Relaxed structures from a DFT study of an O vacancy near the interface of GeO2 on Ge(110)

They can include metastable forms and reference structures, such as a clean host or a free molecule. Learned potentials proposed many of the starting structures, and made any amorphous part.

A periodic cell (Ge127H4O70, charge +1, net moment 1 μB), relaxed in r2SCAN:
201
Lattice="11.3532 0 0 0 12.0419 0 -0.2367 0.3268 27.2834" pbc="T T T"
Ge 2.778 2.095 0.684
Ge 2.621 6.145 0.718
Ge 8.452 6.115 0.722
Ge 1.331 0.129 0.837
Ge 2.645 10.068 0.777
Ge 8.392 10.111 0.772
Ge 7.075 0.118 0.898
Ge 8.654 1.941 0.93
Ge 7.242 3.971 0.877
Ge 1.318 4.061 0.893
Ge 1.186 8.117 0.999
Ge 7.036 8.109 1.01
Ge 4.25 2.112 2.703
Ge 4.229 6.093 2.696
Ge 5.585 0.053 2.824
Ge 5.718 4.085 2.824
Ge 9.863 6.102 2.812
Ge 4.158 10.09 2.793
Ge 9.813 10.13 2.813
Ge 9.992 2.079 2.942
Ge -0.014 4.115 2.95
Ge -0.008 12.074 2.898
Ge 5.629 8.099 2.982
Ge 11.234 8.123 3.018
Ge 7.015 0.081 4.832
Ge 2.821 2.088 4.755
Ge 2.842 6.091 4.785
Ge 1.414 0.062 4.881
Ge 8.469 2.075 4.861
Ge 1.411 4.11 4.922
Ge 7.044 4.096 4.883
Ge 8.47 6.089 4.86
Ge 1.388 8.095 4.927
Ge 2.816 10.087 4.854
Ge 8.452 10.123 4.856
Ge 7.044 8.106 4.971
Ge 4.202 2.095 6.813
Ge 4.223 6.108 6.845
Ge 5.633 0.083 6.853
Ge 9.899 2.089 6.865
Ge -0.027 4.093 6.923
Ge 5.639 4.088 6.883
Ge 9.889 6.102 6.89
Ge -0.037 8.096 6.915
Ge 4.226 10.109 6.87
Ge 9.889 10.116 6.852
Ge -0.027 12.114 6.876
Ge 5.652 8.095 6.983
Ge 2.782 2.087 8.835
Ge 7.073 12.135 8.838
Ge 8.504 2.09 8.874
Ge 7.069 4.099 8.885
Ge 2.803 6.102 8.863
Ge 8.503 6.093 8.937
Ge 1.367 8.104 8.915
Ge 2.799 10.101 8.871
Ge 8.486 10.106 8.879
Ge 1.368 12.12 8.895
Ge 1.37 4.115 8.955
Ge 7.066 8.099 8.998
Ge 4.215 2.1 10.824
Ge 5.638 12.122 10.815
Ge 9.919 2.126 10.884
Ge 5.638 4.096 10.868
Ge 4.208 6.095 10.885
Ge -0.019 8.108 10.942
Ge 4.249 10.103 10.85
Ge 9.892 10.102 10.886
Ge -0.042 12.114 10.916
Ge -0.021 4.12 11.011
Ge 9.868 6.118 11.012
Ge 5.654 8.084 11.034
Ge 7.151 12.144 12.723
Ge 2.807 2.064 12.832
Ge 8.471 2.136 12.843
Ge 6.95 4.107 12.931
Ge 2.805 6.099 12.904
Ge 1.465 8.154 12.904
Ge 2.94 10.139 12.892
Ge 8.47 10.074 12.882
Ge 1.429 12.081 12.88
Ge 1.382 4.074 13.071
Ge 8.418 6.094 13.051
Ge 6.988 8.123 13.151
Ge 5.88 0.257 14.75
Ge 4.201 2.029 14.833
Ge 9.873 1.993 14.833
Ge -0.023 8.11 14.841
Ge -0.066 12.028 14.821
Ge 5.452 4.146 14.932
Ge 9.876 10.059 14.857
Ge 4.39 10.367 14.917
Ge 9.964 6.077 15.008
Ge 4.112 6.231 14.98
Ge -0.08 3.993 15.135
Ge 5.51 8.222 15.273
O 7.041 0.384 16.125
O 3 1.665 16.11
O 6.784 4.06 16.111
H 9.001 10.031 16.11
O 3.113 10.725 16.079
O 2.83 6.199 16.238
O 0.867 8.323 16.375
O 0.748 11.93 16.399
O 9.1 6.429 16.533
Ge 8.486 1.258 16.695
Ge 2.437 12.175 16.768
O 6.115 8.068 16.948
Ge 2.044 7.403 17.251
H 6.371 11.382 17.252
O 5.632 10.801 17.529
Ge 0.243 3.65 17.58
O 11.163 1.964 17.724
Ge 6.942 3.751 17.827
O 9.241 12.109 17.779
O 8.04 2.42 17.936
O 3.104 8.537 18.028
Ge 9.195 5.852 18.187
Ge 6.107 9.29 18.242
O 10.382 4.611 18.419
O 2.753 0.242 18.468
O 5.431 3.245 18.54
O 1.279 6.489 18.519
O 1.667 3.723 18.606
O 7.625 5.163 18.581
Ge 10.449 0.801 18.825
O 7.736 9.277 18.876
O 9.52 7.139 19.33
Ge 2.071 5.204 19.424
O 3.824 5.342 19.38
O 0.148 11.579 19.407
Ge 3.393 8.869 19.735
O 5.106 9.119 19.666
Ge 1.834 11.716 19.842
Ge 4.757 3.985 19.974
Ge 8.278 8.126 20.072
O 9.903 1.744 20.177
O 2.407 10.159 20.359
O 6.925 7.1 20.468
O 3.596 3.069 20.883
O 3.124 7.596 20.883
O 6.114 4.36 21
O 1.481 5.352 21.061
O 1.977 0.796 21.162
O 7.597 0.627 21.322
O 8.774 8.973 21.523
O 4.744 0.575 21.612
Ge 9.038 1.553 21.658
Ge 6.662 5.872 21.654
Ge 3.363 1.618 21.82
Ge 1.927 6.828 21.884
O 0.493 7.799 22.12
O 8.599 3.141 22.168
O 6.266 10.393 22.26
Ge 6.265 12.149 22.32
O 5.324 6.482 22.612
O 8.055 5.69 22.707
Ge 7.705 9.542 22.806
O 10.101 0.921 22.886
O 0.007 10.451 22.971
O 2.617 6.371 23.43
O 2.894 1.928 23.476
Ge 8.602 4.227 23.51
Ge 0.217 8.82 23.503
O 8.556 10.744 23.721
Ge 10.139 11.454 23.726
O 6.414 0.775 23.936
O 7.212 8.264 23.868
Ge 5.737 7.354 24.052
O 10.19 4.506 24.184
O 4.568 3.915 24.366
O 10.118 8.312 24.384
O 4.417 8.4 24.562
O 7.45 3.759 24.748
O 1.546 8.638 24.659
Ge 3.071 3.094 24.765
O 1.765 4.267 24.869
Ge 2.016 6.949 24.955
H 3.993 12.283 24.956
O 0.201 2.159 25.16
Ge 0.067 3.917 25.277
Ge 5.938 4.472 25.283
O 6.102 6.207 25.311
Ge 5.46 12.195 25.285
O 10.555 11.619 25.407
O 0.415 6.309 25.477
O 5.974 10.524 25.588
Ge 10.428 7.415 25.855
Ge 4.732 9.363 25.998
Ge 10.872 1.039 26.331
O 3.239 2.282 26.317
O 3.069 6.686 26.328
O 9.057 6.511 26.418
O 3.345 10.278 26.54
O 5.913 0.988 26.751
O 9.327 1.794 26.752
H 9.042 10.413 26.817
O 5.702 4.065 26.959
O 11.091 4.2 26.993
O 10.923 8.508 27.13
O 5.352 8.318 27.237

A periodic cell (Ge127H4O70, charge +2), relaxed in r2SCAN:
201
Lattice="11.3532 0 0 0 12.0419 0 -0.2367 0.3268 27.2834" pbc="T T T"
Ge 2.76 2.13 0.699
Ge 8.464 6.158 0.71
Ge 1.308 0.169 0.826
Ge 2.63 6.185 0.774
Ge 2.652 10.123 0.774
Ge 8.411 10.148 0.778
Ge 7.095 0.153 0.896
Ge 7.232 4.024 0.868
Ge 1.321 4.104 0.901
Ge 8.638 1.999 0.953
Ge 7.056 8.149 1.019
Ge 1.203 8.163 1.018
Ge 4.248 2.123 2.701
Ge 4.237 6.111 2.725
Ge 5.579 0.07 2.805
Ge 5.71 4.102 2.821
Ge 9.868 6.12 2.804
Ge 4.152 10.107 2.798
Ge 9.818 10.144 2.822
Ge -0.02 0.053 2.896
Ge -0.022 4.136 2.943
Ge 9.99 2.101 2.952
Ge 5.629 8.123 2.979
Ge 11.236 8.145 3.028
Ge 2.812 2.093 4.744
Ge 7.009 0.075 4.819
Ge 2.835 6.096 4.795
Ge 8.459 6.094 4.845
Ge 1.411 0.063 4.876
Ge 8.454 2.074 4.856
Ge 1.412 4.108 4.905
Ge 7.041 4.095 4.879
Ge 1.384 8.092 4.939
Ge 2.803 10.09 4.853
Ge 8.442 10.125 4.851
Ge 7.04 8.106 4.968
Ge 4.197 2.073 6.796
Ge 4.218 6.091 6.847
Ge 9.882 10.095 6.845
Ge 5.614 12.11 6.831
Ge 9.891 2.067 6.855
Ge -0.051 4.079 6.877
Ge 5.624 4.074 6.872
Ge 9.877 6.084 6.877
Ge -0.051 8.081 6.918
Ge 4.212 10.092 6.868
Ge -0.038 12.095 6.87
Ge 5.634 8.084 6.968
Ge 2.766 2.06 8.803
Ge 8.468 2.054 8.843
Ge 7.052 12.091 8.819
Ge 1.361 4.082 8.896
Ge 7.052 4.063 8.881
Ge 2.79 6.074 8.854
Ge 8.471 6.066 8.908
Ge 1.352 8.066 8.921
Ge 2.781 10.066 8.867
Ge 8.467 10.075 8.86
Ge 1.356 12.088 8.897
Ge 7.048 8.071 8.982
Ge 4.195 2.045 10.795
Ge 5.614 12.073 10.793
Ge 9.887 2.078 10.856
Ge 5.613 4.045 10.859
Ge -0.083 4.086 10.888
Ge 4.198 6.047 10.875
Ge -0.035 8.062 10.95
Ge 9.867 10.041 10.871
Ge 4.229 10.051 10.851
Ge -0.083 12.063 10.91
Ge 9.839 6.082 10.987
Ge 5.641 8.029 11.015
Ge 7.125 12.069 12.713
Ge 2.744 2.036 12.768
Ge 8.426 2.083 12.799
Ge 6.915 4.045 12.942
Ge 2.798 6.027 12.89
Ge 1.441 8.065 12.928
Ge 8.442 9.996 12.861
Ge 2.899 10.065 12.884
Ge 1.418 12.025 12.868
Ge 1.314 4.046 12.954
Ge 8.391 6.014 13.021
Ge 6.95 8.05 13.152
Ge 5.814 0.188 14.714
Ge 4.138 1.966 14.752
Ge 9.848 1.967 14.813
Ge 9.847 9.928 14.843
Ge 11.199 11.946 14.752
Ge 5.419 4.043 14.948
Ge -0.028 7.994 14.892
Ge 4.333 10.281 14.902
Ge -0.102 3.95 14.96
Ge 9.916 5.999 15.032
Ge 4.061 6.115 15.009
Ge 5.454 8.132 15.263
O 6.97 0.354 16.105
O 2.93 1.579 16.051
H 8.954 9.913 16.081
O 3.009 10.633 16.069
O 6.697 3.757 16.164
O 2.747 5.998 16.224
O 8.955 6.254 16.514
O 0.79 8.11 16.475
O 0.68 11.868 16.528
Ge 8.425 1.218 16.643
Ge 2.501 12.113 16.788
O 6.132 8.029 16.913
H 6.295 11.36 17.195
Ge 1.948 7.113 17.318
O 5.581 10.761 17.502
O 9.316 11.922 17.479
O 11.151 1.97 17.725
Ge 6.839 3.537 17.894
Ge 10.93 0.261 17.963
O 7.986 2.225 18.017
O 3.046 8.259 18.034
Ge 9.008 5.73 18.181
Ge 6.115 9.256 18.194
O 10.177 4.45 18.29
O 2.744 0.246 18.489
O 1.131 6.168 18.532
O 7.46 5.011 18.591
O 5.359 3.063 18.676
O 7.741 9.257 18.837
Ge 10.848 3.064 19.069
O 3.551 5.058 19.323
O 9.432 7.024 19.274
O 0.207 11.481 19.343
O 1.113 3.448 19.551
O 5.094 9.063 19.593
Ge 1.83 5.03 19.676
Ge 3.406 8.719 19.686
Ge 1.897 11.612 19.877
Ge 4.643 3.894 20.044
Ge 8.245 8.079 20.031
O 9.997 1.98 20.128
O 2.425 10.025 20.293
O 6.876 7.054 20.367
O 3.181 7.468 20.856
O 3.534 3.015 21.037
O 5.972 4.411 21.044
O 2.023 0.634 21.229
O 7.655 0.834 21.256
O 1.381 5.453 21.301
O 8.794 8.882 21.478
Ge 9.099 1.747 21.616
Ge 6.576 5.925 21.644
O 4.801 0.584 21.654
Ge 3.365 1.529 21.918
Ge 1.986 6.924 21.998
O 8.684 3.333 22.135
O 6.394 10.469 22.11
O 0.638 8.009 22.181
Ge 6.384 12.218 22.277
O 5.295 6.649 22.585
O 7.976 5.792 22.699
Ge 7.769 9.571 22.741
O 10.188 1.017 22.754
O 0.118 10.587 23.026
Ge 8.59 4.365 23.526
O 2.705 6.504 23.531
O 2.857 1.862 23.552
Ge 0.299 8.964 23.597
O 8.634 10.825 23.558
Ge 10.186 11.585 23.667
O 6.556 0.802 23.905
O 7.226 8.371 23.869
Ge 5.75 7.453 24.053
O 10.174 4.643 24.204
O 4.557 3.906 24.351
O 10.174 8.416 24.404
O 4.444 8.504 24.583
O 7.428 3.817 24.712
Ge 3.052 3.104 24.779
O 1.767 4.304 24.829
O 1.592 8.755 24.786
H 4.107 0.332 24.897
Ge 2.06 7.059 25.043
O 0.147 2.246 25.136
Ge 0.066 4.008 25.268
Ge 5.91 4.52 25.265
O 6.089 6.255 25.267
Ge 5.565 12.266 25.254
O 10.471 11.744 25.371
O 0.448 6.389 25.478
O 6.044 10.592 25.589
Ge 10.444 7.478 25.865
Ge 4.78 9.461 26.019
Ge 10.842 1.13 26.327
O 3.229 2.314 26.335
O 9.058 6.575 26.393
O 3.106 6.73 26.396
O 3.411 10.396 26.57
O 6.002 1.066 26.718
O 9.313 1.895 26.767
H 9.063 10.437 26.826
O 5.692 4.128 26.944
O 11.104 4.285 26.985
O 5.386 8.378 27.228
O 10.923 8.543 27.167

A periodic cell (Ge127H4O70, charge -1, net moment 1 μB), relaxed in r2SCAN:
201
Lattice="11.3532 0 0 0 12.0419 0 -0.2367 0.3268 27.2834" pbc="T T T"
Ge 2.778 2.099 0.686
Ge 2.629 6.139 0.706
Ge 8.456 6.112 0.721
Ge 2.646 10.062 0.789
Ge 8.394 10.107 0.774
Ge 1.34 0.128 0.852
Ge 7.075 0.112 0.899
Ge 8.655 1.932 0.928
Ge 7.248 3.966 0.88
Ge 1.312 4.063 0.877
Ge 1.19 8.108 0.997
Ge 7.04 8.103 1.009
Ge 4.249 2.116 2.703
Ge 4.231 6.092 2.689
Ge 5.581 0.06 2.82
Ge 5.72 4.089 2.823
Ge 9.866 6.096 2.804
Ge 4.162 10.089 2.798
Ge 9.816 10.131 2.813
Ge -0.006 0.035 2.908
Ge 9.993 2.076 2.938
Ge -0.013 4.117 2.935
Ge 5.628 8.101 2.973
Ge 11.232 8.125 3.011
Ge 7.013 0.083 4.832
Ge 2.822 2.097 4.76
Ge 2.844 6.095 4.779
Ge 1.422 0.063 4.886
Ge 8.466 2.079 4.862
Ge 1.414 4.111 4.907
Ge 7.049 4.095 4.881
Ge 8.469 6.095 4.854
Ge 1.393 8.091 4.919
Ge 2.817 10.093 4.86
Ge 8.449 10.132 4.851
Ge 7.049 8.107 4.96
Ge 4.203 2.1 6.821
Ge 4.229 6.111 6.842
Ge 9.897 10.121 6.845
Ge -0.023 0.082 6.877
Ge 5.63 0.092 6.854
Ge 9.903 2.091 6.862
Ge -0.026 4.099 6.91
Ge 5.641 4.098 6.883
Ge 9.896 6.101 6.883
Ge -0.036 8.104 6.905
Ge 4.234 10.105 6.874
Ge 5.659 8.101 6.973
Ge 2.781 2.103 8.843
Ge 7.078 12.137 8.836
Ge 8.503 2.101 8.873
Ge 1.369 4.121 8.947
Ge 7.075 4.104 8.882
Ge 2.805 6.108 8.859
Ge 8.509 6.102 8.931
Ge 1.374 8.103 8.905
Ge 2.8 10.109 8.874
Ge 8.493 10.116 8.869
Ge 1.376 12.126 8.896
Ge 7.081 8.103 8.982
Ge 4.218 2.109 10.832
Ge 5.634 12.134 10.812
Ge 9.925 2.136 10.883
Ge 5.64 4.11 10.866
Ge 4.218 6.105 10.88
Ge -0.015 8.112 10.93
Ge 4.261 10.099 10.851
Ge 9.904 10.104 10.877
Ge -0.042 12.129 10.911
Ge -0.018 4.136 11.009
Ge 9.869 6.123 11.011
Ge 5.669 8.089 11.023
Ge 7.156 12.146 12.717
Ge 2.81 2.08 12.842
Ge 8.468 2.145 12.841
Ge 6.958 4.118 12.928
Ge 2.828 6.111 12.913
Ge 1.465 8.147 12.898
Ge 2.925 10.146 12.877
Ge 8.479 10.085 12.87
Ge 1.433 12.094 12.876
Ge 1.39 4.092 13.074
Ge 8.424 6.109 13.061
Ge 6.994 8.138 13.153
Ge 5.872 0.253 14.732
Ge 4.213 2.041 14.834
Ge 9.873 1.99 14.831
Ge -0.022 8.103 14.835
Ge 9.883 10.057 14.847
Ge -0.057 12.029 14.818
Ge 5.463 4.16 14.928
Ge 4.371 10.371 14.883
Ge 9.961 6.073 15.024
Ge 4.145 6.258 14.988
Ge -0.08 3.989 15.141
Ge 5.538 8.259 15.282
O 7.047 0.339 16.113
O 3.029 1.67 16.134
O 6.795 4.066 16.121
H 9.003 10.025 16.098
O 3.166 10.724 16.133
O 2.87 6.196 16.265
O 0.884 8.325 16.367
O 0.77 11.928 16.396
O 9.111 6.421 16.57
Ge 8.48 1.234 16.682
Ge 2.456 12.178 16.769
O 6.144 8.183 16.973
Ge 2.056 7.403 17.243
H 6.36 11.451 17.268
Ge 0.234 3.645 17.583
O 11.172 1.954 17.749
O 5.658 10.943 17.73
Ge 6.945 3.733 17.826
O 9.238 12.092 17.781
O 8.02 2.383 17.938
O 3.105 8.539 18.037
Ge 9.201 5.832 18.213
Ge 6.121 9.373 18.287
O 2.736 0.254 18.48
O 5.429 3.239 18.544
O 10.391 4.598 18.472
O 1.282 6.495 18.515
O 1.667 3.718 18.608
O 7.634 5.129 18.609
Ge 10.439 0.786 18.824
O 7.748 9.306 18.938
Ge 2.063 5.203 19.414
O 3.818 5.337 19.395
O 9.513 7.122 19.361
O 0.13 11.562 19.421
Ge 3.393 8.871 19.737
O 5.104 9.125 19.694
Ge 1.819 11.708 19.84
Ge 4.749 3.975 19.973
Ge 8.274 8.116 20.093
O 9.892 1.723 20.184
O 2.396 10.154 20.362
O 6.914 7.088 20.471
O 3.596 3.047 20.879
O 3.117 7.598 20.885
O 6.094 4.351 21.016
O 1.469 5.351 21.052
O 1.96 0.783 21.168
O 7.58 0.605 21.315
O 4.725 0.537 21.601
O 8.774 8.936 21.561
Ge 9.015 1.539 21.656
Ge 6.65 5.864 21.658
Ge 3.356 1.596 21.814
Ge 1.912 6.829 21.873
O 0.475 7.8 22.101
O 8.564 3.127 22.155
O 6.263 10.368 22.264
Ge 6.249 12.124 22.314
O 5.318 6.484 22.615
O 8.048 5.678 22.704
Ge 7.701 9.526 22.83
O 10.069 0.925 22.902
O -0.021 10.453 22.946
O 2.604 6.376 23.416
O 2.901 1.91 23.47
Ge 8.589 4.208 23.503
Ge 0.199 8.823 23.485
O 8.54 10.748 23.729
Ge 10.127 11.454 23.734
O 6.39 0.772 23.919
O 7.205 8.251 23.893
Ge 5.725 7.345 24.063
O 10.187 4.464 24.156
O 4.56 3.91 24.357
O 10.107 8.322 24.375
O 4.409 8.401 24.553
O 1.544 8.656 24.621
O 7.438 3.742 24.739
Ge 3.064 3.083 24.757
O 1.749 4.248 24.824
Ge 2.005 6.967 24.939
H 3.983 12.282 24.959
O 0.205 2.127 25.157
Ge 0.062 3.883 25.26
Ge 5.927 4.455 25.288
O 6.095 6.189 25.308
Ge 5.449 12.194 25.283
O 0.403 6.321 25.433
O 10.566 11.603 25.406
O 5.965 10.521 25.56
Ge 10.422 7.419 25.848
Ge 4.729 9.36 25.997
Ge 10.878 1.019 26.348
O 3.234 2.279 26.305
O 3.061 6.691 26.299
O 9.05 6.516 26.398
O 3.346 10.273 26.54
O 5.925 0.987 26.735
O 9.329 1.783 26.74
H 9.025 10.403 26.806
O 5.699 4.052 26.96
O 11.087 4.204 26.962
O 10.939 8.515 27.106
O 5.376 8.3 27.202

A periodic cell (Ge127H4O70), relaxed in r2SCAN:
201
Lattice="11.3532 0 0 0 12.0419 0 -0.2367 0.3268 27.2834" pbc="T T T"
Ge 2.775 2.096 0.695
Ge 2.622 6.144 0.725
Ge 8.451 6.114 0.734
Ge 1.332 0.126 0.849
Ge 2.647 10.067 0.79
Ge 8.391 10.109 0.783
Ge 7.077 0.114 0.909
Ge 8.652 1.94 0.938
Ge 7.244 3.969 0.887
Ge 1.318 4.059 0.901
Ge 1.191 8.115 1.005
Ge 7.038 8.104 1.018
Ge 4.249 2.108 2.713
Ge 4.231 6.089 2.701
Ge 5.584 0.058 2.832
Ge 5.714 4.087 2.83
Ge 9.865 6.097 2.818
Ge 4.162 10.088 2.803
Ge 9.816 10.127 2.822
Ge -0.01 0.035 2.911
Ge 9.992 2.076 2.948
Ge -0.018 4.117 2.955
Ge 5.626 8.102 2.985
Ge 11.232 8.125 3.02
Ge 7.018 0.079 4.842
Ge 2.816 2.093 4.766
Ge 2.839 6.094 4.789
Ge 8.465 2.081 4.868
Ge 1.413 4.106 4.924
Ge 7.047 4.093 4.886
Ge 8.466 6.094 4.863
Ge 1.392 8.091 4.927
Ge 2.815 10.092 4.863
Ge 8.448 10.128 4.86
Ge 1.417 12.099 4.889
Ge 7.047 8.102 4.972
Ge 4.204 2.093 6.819
Ge 4.227 6.105 6.845
Ge 5.629 0.091 6.858
Ge 9.902 2.087 6.868
Ge -0.031 4.1 6.923
Ge 5.637 4.094 6.885
Ge 9.894 6.098 6.888
Ge -0.04 8.102 6.91
Ge 4.231 10.105 6.874
Ge 9.893 10.113 6.854
Ge -0.032 12.121 6.879
Ge 5.651 8.102 6.981
Ge 2.777 2.097 8.837
Ge 7.077 12.132 8.839
Ge 8.501 2.098 8.876
Ge 7.074 4.097 8.882
Ge 2.801 6.109 8.859
Ge 8.503 6.099 8.933
Ge 1.371 8.101 8.908
Ge 2.794 10.109 8.87
Ge 8.483 10.111 8.875
Ge 1.37 12.119 8.895
Ge 1.372 4.114 8.953
Ge 7.073 8.094 8.991
Ge 4.219 2.099 10.82
Ge 4.254 10.1 10.845
Ge 5.634 12.13 10.81
Ge 9.921 2.127 10.884
Ge 5.636 4.104 10.862
Ge 4.213 6.094 10.877
Ge -0.021 8.114 10.93
Ge 9.896 10.1 10.88
Ge -0.048 12.123 10.91
Ge -0.023 4.128 11.008
Ge 9.872 6.116 11.004
Ge 5.652 8.091 11.021
Ge 7.151 12.143 12.716
Ge 2.808 2.07 12.828
Ge 8.466 2.142 12.839
Ge 6.953 4.11 12.923
Ge 2.811 6.106 12.9
Ge 1.464 8.148 12.894
Ge 2.927 10.145 12.876
Ge 8.47 10.082 12.872
Ge 1.429 12.085 12.873
Ge 8.416 6.103 13.043
Ge 1.39 4.076 13.063
Ge 6.99 8.127 13.14
Ge 5.876 0.254 14.737
Ge 4.209 2.032 14.826
Ge 9.873 1.992 14.827
Ge -0.026 8.112 14.829
Ge 9.878 10.061 14.847
Ge -0.064 12.031 14.812
Ge 5.455 4.15 14.922
Ge 4.376 10.37 14.892
Ge 9.961 6.079 14.999
Ge 4.125 6.237 14.975
Ge -0.082 3.998 15.123
Ge 5.512 8.241 15.26
O 7.057 0.346 16.107
O 3.007 1.673 16.109
O 6.786 4.052 16.108
H 9.002 10.036 16.101
O 3.131 10.73 16.094
O 2.847 6.199 16.243
O 0.87 8.32 16.365
O 0.754 11.931 16.391
O 9.096 6.428 16.531
Ge 8.483 1.247 16.685
Ge 2.442 12.183 16.759
O 6.13 8.114 16.937
Ge 2.048 7.403 17.241
H 6.37 11.402 17.241
Ge 0.246 3.651 17.566
O 5.639 10.858 17.606
O 11.171 1.964 17.727
Ge 6.938 3.74 17.821
O 9.247 12.104 17.774
O 8.018 2.394 17.935
O 3.1 8.54 18.026
Ge 9.194 5.845 18.18
Ge 6.112 9.318 18.245
O 10.385 4.608 18.415
O 2.745 0.257 18.464
O 5.425 3.247 18.54
O 1.281 6.495 18.514
O 1.668 3.727 18.601
O 7.628 5.147 18.581
Ge 10.449 0.802 18.82
O 7.74 9.28 18.888
O 9.516 7.129 19.329
Ge 2.067 5.208 19.418
O 3.822 5.345 19.389
O 0.145 11.581 19.413
Ge 3.394 8.869 19.73
O 5.108 9.106 19.665
Ge 1.834 11.72 19.836
Ge 4.753 3.985 19.976
Ge 8.276 8.117 20.071
O 9.897 1.742 20.174
O 2.413 10.164 20.352
O 6.924 7.088 20.467
O 3.596 3.066 20.886
O 3.119 7.604 20.887
O 6.108 4.356 21.007
O 1.475 5.356 21.055
O 1.979 0.793 21.164
O 7.596 0.621 21.324
O 8.773 8.958 21.526
O 4.743 0.571 21.614
Ge 9.037 1.548 21.656
Ge 6.66 5.867 21.658
Ge 3.363 1.615 21.823
Ge 1.922 6.829 21.883
O 0.487 7.798 22.121
O 8.594 3.133 22.17
O 6.266 10.387 22.258
Ge 6.264 12.143 22.323
O 5.324 6.484 22.613
O 8.055 5.683 22.708
Ge 7.705 9.537 22.806
O 10.104 0.917 22.881
O 0.006 10.448 22.974
O 2.612 6.369 23.427
O 2.896 1.925 23.479
Ge 8.599 4.218 23.514
Ge 0.214 8.816 23.509
O 8.555 10.745 23.714
Ge 10.14 11.454 23.73
O 6.411 0.772 23.938
O 7.212 8.26 23.869
Ge 5.735 7.352 24.056
O 10.188 4.492 24.183
O 4.563 3.915 24.372
O 10.116 8.312 24.39
O 4.417 8.398 24.565
O 7.443 3.75 24.746
O 1.549 8.635 24.655
Ge 3.068 3.089 24.772
O 1.76 4.261 24.862
Ge 2.013 6.944 24.957
H 3.994 12.285 24.961
O 0.198 2.151 25.168
Ge 0.064 3.909 25.284
Ge 5.934 4.468 25.291
O 6.106 6.202 25.308
Ge 5.459 12.194 25.292
O 10.553 11.618 25.409
O 0.408 6.308 25.465
O 5.972 10.52 25.579
Ge 10.426 7.414 25.863
Ge 4.732 9.36 26.005
Ge 10.871 1.033 26.346
O 3.236 2.279 26.321
O 3.066 6.675 26.326
O 9.057 6.51 26.424
O 3.346 10.274 26.547
O 5.917 0.984 26.754
O 9.325 1.791 26.756
H 9.035 10.4 26.825
O 5.7 4.066 26.965
O 11.09 4.206 26.994
O 10.935 8.513 27.124
O 5.362 8.309 27.23
